DFT results

With r²SCAN, we obtain for BaCaMo2O8 in I-4 an alloy formation enthalpy from the I41/a parent compounds BaMoO4 and CaMoO4 of 33.57 meV/atom.